Ag7HgZrNb7O24 in R3 by r²SCANh (remark: without LO-TO splitting) → highest phonon wavenumber at q = 0 (without LO–TO splitting) 897 cm-1
CsInHf7O16 in P1, (001) surface by DFT-r2SCAN → surface energy σ 0.84 J/m²
BaCaTaN₃ in P2₁ by DFT-HSE06 → calculated minimum direct band gap 3.57 eV
cobalt monogermanide (CoGe) in Pnma by DFT-r2SCAN → V/N 13.1 Å^3/atom
SrFe2O4 in P21, (100) surface by DFT-r2SCAN → ionization energy 4.24 eV
AgGaGe₂P₄ in I4̄ by DFT-HSE06 → calculated minimum direct band gap 1.22 eV, calculated Eg^SOC 1.16 eV
Ru₄AlSi₃ in P4/mmm, spin-orbit: if heavy by DFT-r2SCAN → ρph(300 K) along the best-conducting direction (r2SCAN, SOC-corrected where applicable) 5.08 μΩ·cm, ratio of worst-direction to best-direction resistivity in r2SCAN, after any SOC correction 1.16, r2SCAN Ziman electron-phonon resistivity at 77 K, SOC-corrected where applicable 0.83 μΩ·cm, relative increase in electron-phonon resistivity with temperature at room temperature in r²SCAN (spin-orbit correction included, if any) 0.378 % per K, electron transport relaxation time τtr at room temperature (Drude model, r2SCAN, incl. any SOC correction) 27.7 fs, ωp (r2SCAN + SOC correction, if any) 5.76 eV
AuAlO₂ in P4₂/mmc by r²SCAN+rVV10 → total magnetic moment per atom 0.00 μ_B/atom
alumotantite (aluminum orthotantalate) by DFT-HSE06 → total magnetic moment per atom 0.00 μ_B/atom
Cu3Al4Si4 in Ibam, (010) surface by DFT-r2SCAN → E_vac − EF 4.55 eV
In₄S₅ in C2/m by r²SCAN+rVV10 → minimum plasma energy over polarizations 2.63 eV, Ep,mid/Ep,max of the three principal plasma energies 0.71, fraction of incident solar radiation absorbed by a flat surface 58 %, light transmittance τv of a layer of thickness 10 nm under daylight illumination 84 %, localised surface plasmon Q factor (−ε1/ε2) for 633 nm light 0.00, reflectance (633 nm) 11 %
ZrI2 in R-3m, temperature: 600, bands: hse06, carriers: electrons, doping: 19 by r²SCAN's bands fitted to HSE06's (with spin-orbit coupling) → band-gap energy of the bands employed, from HSE06 with spin-orbit coupling (SOC) 0.80 eV
KNaGa₂BiSb₇ in Pmn2₁, temperature: 600, bands: hse06, carriers: electrons, doping: 19 by r²SCAN's bands fitted to HSE06's (with spin-orbit coupling) → band-gap energy of the bands employed, from HSE06 with spin-orbit coupling (SOC) 0.63 eV
ZnCoSe2 in P-4m2, temperature: 300 by Boltzmann equation in r²SCAN (remark: without scattering by spins) → r2SCAN direction-averaged lattice thermal conductivity κL at room temperature 21.4 W/(m·K), 300 K lattice thermal conductivity (LTC) in the lowest-κ direction from r2SCAN Boltzmann transport calculations 20.08 W/(m·K), ratio of κL in the most conductive direction to that in the least conductive at room temperature (Boltzmann transport, r²SCAN) 1.10
CdZn₂Te₃ in Cc, temperature: 600, bands: hse06, carriers: holes, doping: 19 by phonons at Γ and the response to a field (r²SCAN) → low-frequency dielectric constant used as input to AMSET 10.7, effective phonon energy for polar optical scattering 23 meV
GaAl₄Sb₅ in Imm2 by G₀W₀@r²SCAN (with r²SCAN's spin-orbit coupling added) → calculated spin-orbit-corrected G0W0 minimum direct gap 1.80 eV, calculated direct QP gap minus fundamental QP gap (G_0W_0, SOC included) 0.23 eV